{"formula": "orthorhombic Zn₁₃Al₃", "sg": "Amm2, no. 38", "xc": "r²SCAN", "second-order elastic constant C44 [GPa]": 15.9, "second-order elastic constant C55 [GPa]": 11.8, "second-order elastic constant C66 [GPa]": 2.7}
{"formula": "tetragonal HfPtGa₅", "sg": "P4/mmm, no. 123", "xc": "r²SCAN", "second-order elastic constant C11 [GPa]": 171, "second-order elastic constant C12 [GPa]": 72.7, "second-order elastic constant C13 [GPa]": 94.0, "second-order elastic constant C33 [GPa]": 187, "second-order elastic constant C44 [GPa]": 29.6, "second-order elastic constant C66 [GPa]": 29.8}
{"formula": "triclinic CaWON₂", "sg": "P1, no. 1", "xc": "r²SCAN", "second-order elastic constant C45 [GPa]": 5.9, "second-order elastic constant C46 [GPa]": -4.2, "second-order elastic constant C56 [GPa]": -15.7}
{"formula": "orthorhombic ZrSnS₄", "sg": "Pmn2₁, no. 31", "xc": "r²SCAN+rVV10", "second-order elastic constant C11 [GPa]": 141, "second-order elastic constant C12 [GPa]": 31.2, "second-order elastic constant C13 [GPa]": 10.5, "second-order elastic constant C22 [GPa]": 111, "second-order elastic constant C23 [GPa]": 12.0, "second-order elastic constant C33 [GPa]": 30.8}
{"formula": "monoclinic Cr₂VSe₄", "sg": "C2/m, no. 12", "xc": "r²SCAN", "second-order elastic constant C44 [GPa]": 53.5, "second-order elastic constant C55 [GPa]": 46.3, "second-order elastic constant C66 [GPa]": 49.3, "second-order elastic constant C15 [GPa]": -12.7, "second-order elastic constant C25 [GPa]": 5.5, "second-order elastic constant C35 [GPa]": 6.1}
{"formula": "monoclinic molybdenum oxytrifluoride (MoOF₃)", "sg": "Cm, no. 8", "xc": "r²SCAN+U+rVV10", "second-order elastic constant C44 [GPa]": 27.5, "second-order elastic constant C55 [GPa]": 114, "second-order elastic constant C66 [GPa]": 27.0, "second-order elastic constant C15 [GPa]": 27.0, "second-order elastic constant C25 [GPa]": -0.5, "second-order elastic constant C35 [GPa]": 28.7}
{"formula": "Mn2O(BO3)", "sg": "P21/c", "xc": "r²SCAN+U", "second-order elastic constant C44 [GPa]": 73.7, "second-order elastic constant C55 [GPa]": 38.4, "second-order elastic constant C66 [GPa]": 39.8, "second-order elastic constant C15 [GPa]": -1.2, "second-order elastic constant C25 [GPa]": 0.9, "second-order elastic constant C35 [GPa]": -8.2}
{"formula": "hexagonal La₃Rh₂PtIn₃", "sg": "P6̄2m, no. 189", "xc": "r²SCAN", "second-order elastic constant C11 [GPa]": 122, "second-order elastic constant C12 [GPa]": 71.1, "second-order elastic constant C13 [GPa]": 79.9, "second-order elastic constant C33 [GPa]": 128, "second-order elastic constant C44 [GPa]": 40.2}